Calculated properties

Formula & Case & Theory & Result \\
\hline
layered hexagonal (flat-constrained) AlN anion-doped with O on 6.25% of anion sites and charge-compensated by vacancies on 2.08% of cation sites & clamped to the wurtzite phase's (0001) plane at -1% biaxial strain, Al47N45O3 cell & r2SCAN+rVV10 & effective coordination number of Al 3.4; d_mean(Al), bond length 1.796 Å; effective coordination number of N 3.4; d_mean(N), bond length 1.799 Å; effective coordination number of O 2.1; d_mean(O), bond length 1.746 Å \\
P21/c ZrO₂ with 12.5% of the cations replaced by Al, charge-balanced by O vacancies at 3.12% site concentration & clamped to the polar phase's (111) plane at +2% biaxial strain, in its own lowest orientation, one quasi-random Zr28Al4O62 cell & r2SCAN+rVV10 & effective coordination number of Al 5.3; d_mean(Al), bond length 1.914 Å; effective coordination number of Zr 6.4; d_mean(Zr), bond length 2.132 Å; effective coordination number of O 3.2; d_mean(O), bond length 2.096 Å \\
layered hexagonal AlN alloyed with Be and Ge (12.5% and 12.5% of the cation sublattice, respectively), flat layers imposed & stress-free, one quasi-random Al36Be6Ge6N48 cell & r2SCAN+rVV10 & effective coordination number of Al 4.4; d_mean(Al), bond length 1.926 Å; effective coordination number of Ge 4.3; d_mean(Ge), bond length 1.896 Å; effective coordination number of Be 3.4; d_mean(Be), bond length 1.814 Å \\
rocksalt (RS) AlN supercell with substitutional doping of 4.17 Zn per 100 cations and 4.17 O per 100 anions & stress-free, one quasi-random Al46Zn2N46O2 cell & r2SCAN+rVV10 & effective coordination number of Al 6.0; d_mean(Al), bond length 2.018 Å; effective coordination number of Zn 5.9; d_mean(Zn), bond length 2.104 Å; effective coordination number of N 6.0; d_mean(N), bond length 2.019 Å \\
Y-doped layered hexagonal AlN (8.33% of cation sites, layers held flat) & clamped to the wurtzite phase's (0001) plane at -1% biaxial strain, one quasi-random Al44Y4N48 cell & r2SCAN+rVV10 & effective coordination number of Al 3.3; d_mean(Al), bond length 1.806 Å; effective coordination number of Y 4.3; d_mean(Y), bond length 2.129 Å; effective coordination number of N 3.2; d_mean(N), bond length 1.810 Å \\
zinc-blende-type Al₀.₆₇Sc₀.₃₃N alloyed with Zn and Si at cation fractions of 8.33% and 8.33%, respectively & stress-free, one quasi-random Al24Sc16Si4Zn4N48 cell & r2SCAN+rVV10 & effective coordination number of Al 4.0; d_mean(Al), bond length 1.905 Å; effective coordination number of Sc 3.9; d_mean(Sc), bond length 2.068 Å; effective coordination number of Zn 3.9; d_mean(Zn), bond length 2.043 Å \\
layered hexagonal AlN alloyed with B and La (4.17% and 4.17% of the cation sublattice, respectively), flat layers imposed & stress-free, one quasi-random Al44B2La2N48 cell & r2SCAN+rVV10 & effective coordination number of Al 4.4; d_mean(Al), bond length 1.941 Å; effective coordination number of B 2.5; d_mean(B), bond length 1.488 Å; effective coordination number of La 4.8; d_mean(La), bond length 2.297 Å \\
layered hexagonal (held flat) AlN with Be on 4.17% of the cation sites and Zr on 4.17% of the cation sites & stress-free, one quasi-random Al44Be2Zr2N48 cell & r2SCAN+rVV10 & effective coordination number of Al 4.6; d_mean(Al), bond length 1.944 Å; effective coordination number of Be 3.8; d_mean(Be), bond length 1.871 Å; effective coordination number of Zr 4.8; d_mean(Zr), bond length 2.077 Å \\